DFT results

[r2SCAN] Ti2Nb2Rh (I4/mmm): N(EF) = 0.89 per eV per atom
[r2SCAN] tetragonal TaV₂Pt (P4₂/mmc): N(EF) = 0.84 per eV per atom
[r2SCAN] monoclinic Y₈PtZn₂ (C2/m): N(EF) = 0.74 per eV per atom
[r2SCAN] rhombohedral Mg₂InAl (R3̄m): N(EF) = 0.37 per eV per atom
[r2SCAN] monoclinic Ti₃Nb₂In₂ (C2/m): N(EF) = 0.59 per eV per atom
[r2SCAN] tetragonal Mg₂Rh₅SiB₂ (P4/mbm): N(EF) = 0.18 per eV per atom
[r2SCAN] tetragonal Y₃Au₂Zn (P4/mmm): N(EF) = 0.57 per eV per atom
[r2SCAN] tetragonal Y₂MgRh₄As₃ (P4̄m2): N(EF) = 0.38 per eV per atom
[r2SCAN] orthorhombic Ti₈Ir₇Al₁₅ (Imm2): N(EF) = 0.53 per eV per atom
[r2SCAN] Ta3Mo2Au (P4/mmm): N(EF) = 0.95 per eV per atom
[r2SCAN] ScZrS2 (R3m): N(EF) = 0.69 per eV per atom
[r2SCAN] tetragonal Ca₂Ni₄RuGe₃ (P4̄m2): N(EF) = 0.58 per eV per atom
[r2SCAN] ScGa2Al6 (C2/m): N(EF) = 0.44 per eV per atom
[r2SCAN] tetragonal MoMnGa (I4mm): N(EF) = 0.53 per eV per atom
[r2SCAN] Zr4Cu3 (I4/mmm): N(EF) = 0.65 per eV per atom
[r2SCAN+rVV10] LaY6Se8 (Fm-3m): N(EF) = 0.34 per eV per atom
[r2SCAN] La2CoCu3 (Pmm2): N(EF) = 0.64 per eV per atom
[r2SCAN] TiNi2Ir (P4/mmm): N(EF) = 0.52 per eV per atom
[r2SCAN] orthorhombic Ca₃Mg₄Si₄ (Immm): N(EF) = 0.11 per eV per atom
[r2SCAN] tetragonal Nb₂WRh₉ (P4/mmm): N(EF) = 0.51 per eV per atom
[r2SCAN] tetragonal SmOs₂Si₂ (I4/mmm): N(EF) = 0.49 per eV per atom
[r2SCAN] tetragonal Ca₂PtCu₃Sn₄ (P4̄m2): N(EF) = 0.42 per eV per atom
[r2SCAN] tetragonal ZrRhAu₂ (I4/mmm): N(EF) = 0.29 per eV per atom
[r2SCAN] HoD3-type TmH₃: N(EF) = 0.007 per eV per atom